## monoclinic ZrO₂ (P2₁/c), defect pair of a substitutional Nb impurity at the Zr site and a substitutional N impurity at the O site, charge -1, spin 1/2, on the O site with 4 Zr at a mean 2.21 Å, about C1 symmetry, nucleus: Zr with 6 O at 2.07 to 2.31 Å and 1 N at 2.19 Å, 3.34 Å from the atom with the most spin
HSE06 results
remark: hardly checked against measurements for such a metal; the isotropic part is numerically unsure by about 3 MHz; the isotropic part lacks core polarization
⁹¹Zr principal hyperfine coupling constant of smallest magnitude: -3.30 MHz
A(⁹¹Zr) principal value (middle in magnitude): -5.19 MHz
⁹¹Zr hyperfine interaction tensor eigenvalue of greatest magnitude: -7.11 MHz

## ordered Hf₀.₅Zr₀.₅O₂ (Pc), defect pair of a substitutional N impurity at the O site and a substitutional Ga impurity at the Hf site, polar orthorhombic phase, Hf and Zr in alternate (001) planes, charge +3, spin 1/2, on the O site with 1 Hf and 2 Zr at a mean 2.11 Å, about C1 symmetry, nucleus: Zr with 7 O at 2.03 to 2.36 Å, 3.31 Å from the atom with the most spin
HSE06 results
remark: the isotropic part is numerically unsure by about 3 MHz; the isotropic part lacks core polarization
⁹¹Zr principal hyperfine coupling constant of smallest magnitude: -10.3 MHz
A(⁹¹Zr) principal value (middle in magnitude): -10.6 MHz
⁹¹Zr hyperfine interaction tensor eigenvalue of greatest magnitude: -16.3 MHz